Simulation summary

Sr3Ga2O6 [No. 139]
functional: DFT (r2SCAN)
computed electronic band gap: 1.78 eV

Sn2TeSe [No. 14]
functional: hybrid DFT (HSE06)
computed electronic band gap: 0.86 eV

Zr6AuIn [No. 210]
functional: DFT (r2SCAN)
computed electronic band gap: 0.00 eV

Be2TeSe [P-4m2]
functional: DD-r2SCANH with spin-orbit coupling
computed electronic band gap: 2.81 eV

La2YCu2O4Se2 [I4/mmm]
functional: DFT (r2SCAN)
computed electronic band gap: 0.00 eV

Lu2ZnS4 [No. 156]
functional: hybrid DFT (HSE06)
computed electronic band gap: 1.96 eV
measured: Lu2ZnS4 (olivine type, Pnma): band gap = 3.7 eV

GaAlGe2Si4Te2 [No. 156]
functional: r2SCAN+rVV10
computed electronic band gap: 0.90 eV

SiPOF5 [Cm]
functional: HSE06+D3
computed electronic band gap: 7.36 eV

ScIn(BO3)2 [No. 148]
functional: DD-r2SCANH with spin-orbit coupling
computed electronic band gap: 7.48 eV

rutile SnO2
functional: hybrid DFT (HSE06)
computed electronic band gap: 2.92 eV
measured: band gap = 3.6 eV (tetragonal)

ScAsS3 [No. 36]
functional: hybrid DFT (HSE06)
computed electronic band gap: 1.62 eV